Calculated properties

Zr4Se3Te5 [Pm], sheet, 2 layers / r²SCAN+D3(BJ) / mean distance to the nearest neighbour 2.775 Å / height between the outermost atoms 10.26 Å / mean spacing of the layers 6.599 Å
Ga₇Zr₃(110) surface [#12], 7.7 Å film / r²SCAN / mean distance to the nearest neighbour 2.693 Å / distance between the film's outermost nuclei 6.769 Å / shortest distance between two atoms 2.451 Å
NaMoF6 [Fm-3m], (001) surface, 4.2 Å film / r²SCAN / mean distance to the nearest neighbour 1.925 Å / distance between the film's outermost nuclei 3.663 Å / shortest distance between two atoms 1.832 Å
Au₄Ga₂Y₃(010) surface [#12], 4.5 Å film / r²SCAN / mean distance to the nearest neighbour 2.773 Å / distance between the film's outermost nuclei 2.816 Å / shortest distance between two atoms 2.666 Å
Ag3CuAl3 [I4mm], (110) surface, 4.2 Å film / r²SCAN / mean distance to the nearest neighbour 2.607 Å / distance between the film's outermost nuclei 2.656 Å / shortest distance between two atoms 2.461 Å
La₂O₆TiZn(010) surface [#14], 11.2 Å film / HSE / mean distance to the nearest neighbour 2.023 Å / distance between the film's outermost nuclei 10.38 Å / shortest distance between two atoms 1.811 Å
CoFe₄Mn(11-20) surface [#156], 6.1 Å film / GGA-PBEsol (remark: doubtful) / mean distance to the nearest neighbour 2.338 Å / distance between the film's outermost nuclei 4.955 Å / shortest distance between two atoms 2.297 Å
GaN₂NiTi₄(11-20) surface [#187], 4.4 Å film / r²SCAN / mean distance to the nearest neighbour 2.129 Å / distance between the film's outermost nuclei 2.879 Å / shortest distance between two atoms 1.938 Å